Computed values

Crystal, Symmetry, System, Method, Remark, Result
"amorphous multicomponent oxide with In, Ga and Zn cations in a mole ratio of 2:1:2", -, "Zn atom (bonded to 4 O; 2.88 Å from the defect) at an O vacancy (charge 0; the missing O was bonded to 2 In and 2 Ga; nearest metals In at 1.9 Å, Ga at 2.1 Å, Ga at 2.2 Å, In at 2.4 Å and Zn at 2.9 Å)", LAK on r2SCAN geometries, such values missed their lab check; a learned potential made the glass; it may ionize in a larger cell, quadrupole coupling C_Q of ⁶⁷Zn 29.7 MHz
amorphous HfF4, -, "reaction Hf* + 4 F* + 4 CH3OH(g) → Hf vacancy + Hf(OCH3)4(g) + 4 HF(g) at a top Hf atom (originally bonded to 6 F), 1.39 nm² cell", HSE06-D3(BJ)//r2SCAN+rVV10, r2SCAN+rVV10 missed its lab check on which materials etch; one site of one small amorphous model, overall reaction energy per atom removed 4.43 eV
reaction VCl3(NiPr2)(g) + e⁻ → VCl2(NiPr2)⁻(g) + Cl(g), -, -, r2SCAN-D4//ωB97X-D3(BJ), not checked against measurements, thermochemical threshold energy at 0 K 2.19 eV
amorphous GeSe2, -, "reaction Ge-Se + HF → Ge-F + H-Se of one molecule with one Ge-Se bond, at one 2.37 Å bond picked as typical, with the attacked Ge bonded to 4 Se, and the leaving Se to 2 Ge at an angle of 98° to the bond", rev-vdW-DF2 on r2SCAN+rVV10 geometries, not checked against measurements; a learned potential made the glass, energy of the molecule beside the bond before it reacts (relative to the free gas and the empty glass) -0.39 eV
non-crystalline In-Zn oxide of metal composition In:Zn = 2:1, -, "O atom (neighbours In at 2.04 Å (which has 4 O), In at 2.10 Å (5 O), In at 2.34 Å (5 O), In at 2.47 Å (6 O); 2.39 Å from the defect) at an O vacancy (charge +2; the missing O was bonded to 3 In and 1 Zn; nearest metals In at 2.3 Å, In at 2.3 Å, In at 2.6 Å, Zn at 2.7 Å and In at 3.3 Å)", LAK on r2SCAN geometries, such values missed their lab check; a learned potential made the glass; includes a lasting rearrangement of the glass, quadrupole coupling C_Q of ¹⁷O -1.91 MHz; field-gradient asymmetry η 0.17
non-crystalline In-Zn oxide of metal composition In:Zn = 5:1, -, "O atom (bonded to 2 In and 2 Zn; 3.15 Å from the defect) at interstitial H (charge +1; as a hydroxyl; nearest metals Zn at 2.4 Å, In at 2.6 Å, Zn at 2.7 Å, In at 2.7 Å and In at 2.8 Å)", LAK on r2SCAN geometries, "such values missed their lab check; a learned potential made the glass; the sign means little, as η is near 1", quadrupole coupling C_Q of ¹⁷O 2.33 MHz
monoclinic HfO2, -, "titanium–nitrogen defect pair (Ti_Hf–N_i), net magnetization 0 μB (q = -1), 1 μB (q = -2), metastable geometry for q = -1", DD-r2SCAN, one charge is never the lowest (negative U); such values missed their lab check, vertical emission energy if radiative (electron capture at charge -1) 1.24 eV; vertical photoionization energy (electron release from charge -2) 3.20 eV
V_O with added H near the a-Al2O3/a-SiO2 interface, -, 1.2 Å from interface 2 on the amorphous Al2O3 side, HSE06, one site in one model; a lower structure may be missing; not checked against measurements, binding energy (positive if bound) relative to interstitial H 4.3 Å into the amorphous SiO2 (Fermi level at mid-gap of amorphous Al2O3) 0.35 eV
TeO2 in non-crystalline form, -, "reaction Te-O + NH3 → Te-NH2 + H-O of one molecule with one Te-O bond, for one representative 2.03 Å Te–O bond, attacked Te coordinated by 4 O, leaving O by 2 Te, Te–O–Te angle 123°", r2SCAN+rVV10, a learned potential made the glass; other bonds change too; the attacked bond doesn't fully break; the search may have missed a lower form, zero-point correction to the reaction energy (from the free gas and the empty glass) 0.10 eV
4H-SiC, P63mc, "Ti on C's site, 4H polytype, hexagonal (h) C site, charge +1, 1 unpaired electron, Ti relaxed off the site, like an interstitial beside a vacancy, no free-carrier scattering, 1e20 defects/cm³", HSE06 (partly with r2SCAN force constants) + T-matrix and Boltzmann transport, "the same calculation in r2SCAN missed its lab check on dopants that give free carriers; the defect's scattering is probably a little low; leaves out scattering by the defect's spin or reorientation; from a small supercell, whose images affect the defect strongly", lattice thermal conductivity at 300 K (perpendicular to c) 177 W/(m K); lattice thermal conductivity at 300 K (along c) 160 W/(m K)
C diffusion along the (11-24)[1-100] symmetric tilt grain boundary in hcp Ru, -, -, RPBE, the same calculation in r2SCAN missed its lab check, migration barrier of the interstitial C (along [1-100]) 1.55 eV; migration barrier of the interstitial C (along [22-4-3]) 1.25 eV
reaction Ir(CH2CHCHCH2)(Cp)* → Ir(CH2CHCHCH2)* + (Cp)* on Ir(211) precovered with 7.7 NH per nm², -, slab area 1.82 × 10⁻¹⁴ cm² per cell, harmonic transition-state theory on rev-vdW-DF2, "this method missed its lab check on clean surfaces' barriers; may be too fast, as any rise to the separated fragments isn't counted", log10 of the forward rate constant in s⁻¹ (200 °C) 0.5; log10 of the forward rate constant in s⁻¹ (300 °C) 2.5; log10 of the forward rate constant in s⁻¹ (400 °C) 3.9
Pca2₁ ZrO2 with 6.25% Nb on cation sites and 3.12% N on anion sites, -, "zero external stress, single Zr30Nb2O62N2 SQS cell, lowest-lying free (unconstrained) switching path found, 32-f.u. cell", PBEsol, not checked against measurements; its saddle is one of uniform reversal, switching barrier 36.3 meV per formula unit
Si0.5Ge0.5(100)-(2×1) with the dangling bond of every dimer atom saturated by one Cl, -, "surface Si atom (bonded to Cl and 2 Ge, and to Cl of the adsorbate; 1.1 Å below the adsorbate-free surface's top heavy atom) beside reacted Cl2 (split into 2 × Cl (on Si)), 0.82 nm⁻² coverage", HSE06 ΔSCF on r2SCAN+rVV10 geometries, one random arrangement of the alloy; other products may be lower, "core-level Si 2p3/2 binding energy (from the vacuum level of the adsorbate-free surface, calibrated to one measured line) 106.97 eV; core-level Si 2p3/2 binding-energy shift (relative to the substrate's own line) 1.54 eV"
amorphous In-Ga-Zn oxide (In:Ga:Zn = 1:4:1), -, "O atom (bonded to 1 In and 2 Ga at 1.86 to 2.19 Å), defect-free, quenched sample 3", HSE06 on r2SCAN geometries, such values missed their lab check; a learned potential made the glass, quadrupole coupling C_Q of ¹⁷O 3.97 MHz
heterostructure of monolayer PtS2 on polar monolayer CuBiP2S6, -, "√3×√3-on-1×1 heterostructure, rotation angle θ = 30°, misfit strain in the polar layer, which is polarized away from the PtS2 on its Cu-free side", r2SCAN+rVV10, not checked against measurements, interlayer binding energy 17.37 meV/Å²; interlayer spacing between the facing atomic planes 3.090 Å; electrostatic potential step (vacuum above minus below) -0.448 V; electron transfer from the polar layer to PtS2 5.61 ×10¹² cm⁻²
non-crystalline In-Ga oxide of metal composition In:Ga = 2:1, -, "O atom (bonded to 2 In and 1 Ga; 3.67 Å from the defect) at interstitial H (charge +1; as a hydroxyl; nearest metals In at 2.6 Å, Ga at 2.6 Å, In at 2.7 Å, In at 2.8 Å and In at 3.5 Å)", r2SCAN, "such values missed their lab check; a learned potential made the glass; the sign means little, as η is near 1", quadrupole coupling C_Q of ¹⁷O -6.02 MHz; field-gradient asymmetry η 0.93
H-terminated Si(100)-(2×1) (one H per dimer atom), -, "band of the antisymmetric deformation of CH3 bonded to O (6 modes per cell) at the reacting site after the step Si-H* + Hf(OMe)4 → Si-Hf(OMe)3* + MeOH, computational cell 1.2 nm² in area", r2SCAN+rVV10, the product may have lower forms, harmonic wavenumber (intensity-weighted mean) 1482 cm-1; harmonic wavenumber with D in place of H 1068 cm-1
non-crystalline Ga-Zn oxide of metal composition Ga:Zn = 1:2, -, "H atom (of a hydroxyl; nearest O at 0.968 and 2.24 Å; its O has Zn at 2.05 Å (which has 3 O), Zn at 2.08 Å (5 O), Zn at 2.16 Å (5 O)) at interstitial H (charge -1; as a hydroxyl; nearest metals Zn at 2.2 Å, Zn at 2.4 Å, Zn at 2.4 Å, Zn at 2.4 Å and Zn at 2.7 Å)", LAK on r2SCAN geometries, "such values missed their lab check, which had only other elements; a learned potential made the glass; metals trap two of the electrons, and in HSE06 such forms are almost never as stable as charge +1; includes a lasting rearrangement of the glass", quadrupole coupling C_Q of ²H 0.303 MHz; field-gradient asymmetry η 0.01
alpha-quartz SiO2, -, "aluminum–sodium defect pair (Al_Si–Na_i), charge +1, spin 1/2, about C1 symmetry, nucleus: Al with 4 O at 1.68 to 1.81 Å, part of the defect, 1.81 Å from the atom with the most spin", HSE06, "HSE06, which gave the structure, may spread the hole too far; the isotropic part lacks core polarization", isotropic ²⁷Al hyperfine coupling a -28.4 MHz; axial ²⁷Al hyperfine coupling b (A∥ = a + 2b) 0.68 MHz
As2Se3 in non-crystalline form, -, "one triplet O2 molecule, lowest-energy site in one cell, centered 3.28 Å from the nearest atom of the pristine glass, shortest contact O–Se 3.31 Å", r2SCAN on r2SCAN+rVV10 geometries, not checked against measurements; a learned potential made the glass; the search can miss sites where the gas takes an electron or reacts, "solution energy (from the free gas, negative if bound) -0.02 eV"
"Mg/Si co-substituted AlN in the layered hexagonal phase, kept flat, with cation-site fractions of 16.7% and 16.7%, respectively", -, "in-plane cell vectors of the wurtzite phase's (0001) plane scaled by +3% biaxial strain, one special quasi-random Al32Mg8Si8N48 cell", r2SCAN+rVV10, -, effective coordination number of N 4.0; mean bond length of N 1.881 Å
clean β-Ga2O3(010) surface, -, "C atom (bonded to 3 H and O) of intact adsorbed MeOH, 0.73 nm⁻² coverage", HSE06 ΔSCF on r2SCAN+rVV10 geometries, "its lab check passed, but had no case like this; the surface is metastable, as it has a lower form", "core-level C 1s binding energy (from the vacuum level of the adsorbate-free surface, calibrated to one measured line) 292.68 eV"
Al3Zr, "I4/mmm, #139", "isolated 0.83 nm thick (101) slab, D0₂₃, 17 atomic layers, symmetric Al termination, cleaved 0.49 Å above the next Al plane", PBEsol on rescaled r2SCAN geometries, not checked against measurements, "excess energy over the bulk crystal (0 K, surplus atoms referred to Al metal) 0.505 eV/atom; excess energy per nominal surface area (0 K, surplus atoms referred to Al metal) 1.95 J/m²"